First-principles data

r2SCAN+rVV10 gives C8H7CuIN3 (P-1) a magnitude of e²qQ/h at the I site of 199 MHz and a max. NQR freq. (I) of 58.9 MHz.